Task: estimate the DFT (PBE) result for ordered In$_{0.4}$Ga$_{0.6}$As [R3m, No. 160] (+1% biaxial strain in the (0001) plane).
Answer: out-of-plane strain ε$_⊥$ for the (0001) orientation -0.469 %

Q: What does MACE-MPA-0 (machine-learned potential) give for CrIn$_2$O$_4$ [Fd$\bar{3}$m, No. 227] (remark: not the ground state; without LO-TO splitting)?
A: The highest Γ-point phonon frequency is 509 cm^-1.

Q: What does r2SCAN meta-GGA give for Mg2Cd3Sn3O8 [C2]?
A: The ΔE$_f$ is -1.53 eV atom⁻¹.

Q: What does DFT-LDA give for NbMo$_2$VS$_8$ [P$\bar{6}$m2, No. 187] (remark: doubtful: it includes the strain energy of another functional's geometry)?
A: The ΔE$_f$ is -1.12 eV atom⁻¹.

Task: estimate the DFT (PBE) result for a sheet of BiSbSe$_3$.
Answer: calculated E$_g$ 0.63 eV

Task: estimate the DFT (PBE) result for ZrVW [Imma, No. 74] (+2.4% biaxial strain in the (010) plane).
Answer: largest Zr–ligand distance in the first coordination shell 3.321 Å and out-of-plane strain ε$_⊥$ for the (010) orientation -2.902 %

Task: estimate the PBE+D3 result for AuAlI$_4$ [R$\bar{3}$m, No. 166].
Answer: cell volume per atom 33.5 Å3/atom

Task: estimate the DFT (PBEsol) result for a sheet of SnGeBi$_4$Te$_8$ (remark: doubtful: the gap is so narrow that the bands may be crossed or inverted).
Answer: calculated E$_g$ 0.13 eV

Q: What does DFT (PBEsol) give for CoNiGeSi [P21] (-0.5% biaxial strain in the (100) plane)?
A: The cell volume per atom is 11.5 Å3/atom.

Task: estimate the PET-OMAD-S (machine-learned potential) result for InB2N3 [Cm].
Answer: bulk modulus K 157 GPa

In experiments on Fe0.60Ni0.40 (alloy, Fm-3m), the bulk modulus is 129 GPa (paramagnetic-state modulus).
Task: estimate the SevenNet-0 (machine-learned potential) result for Fe$_3$Ni$_2$ [C2/m, No. 12].
Answer: bulk modulus K 134 GPa

In experiments on CoPd (Fm-3m), the saturation moment per atom is 1.16 μB (extrapolated to 0 K and infinite field, magnetic induction).
Task: estimate the DFT (PBEsol) result for CoPd [P6$_3$/mmc, No. 194].
Answer: magnetic moment per atom 1.11 Bohr magnetons per atom

Task: estimate the PET-OMAD-S (machine-learned potential) result for cubic SrTiO3 [Pm-3m].
Answer: min. optical phonon freq. at Γ (imag. as negative) -63.12 cm^-1

Q: What does DFT (PBE) give for Sr$_2$AgGaO$_4$ [P4/mmm, No. 123] (+3% shear strain between [110] and [001])?
A: The mean NN distance is 2.145 Å, the smallest first-neighbour distance of gallium is 1.924 Å and the largest Ga–ligand distance in the first coordination shell is 1.924 Å.

Task: estimate the DFT (PBEsol) result for SiC [C2/c, No. 15] (remark: doubtful: the cells may differ in a second way, such as a distortion that only some of them made, so their differences needn't come from the stated change).
Answer: electronic DOS in a window of about ±0.2 eV centered on the Fermi energy 0.104 states/eV per atom

Q: What does PET-OMAD-S (machine-learned potential) give for ordered ZnS$_{0.5}$Se$_{0.5}$ [P3m1, No. 156] (+1.2% biaxial strain in the (0001) plane)?
A: The strain energy is 2.519 meV/atom and the average in-plane stress (tensile positive) is 1.597 GPa.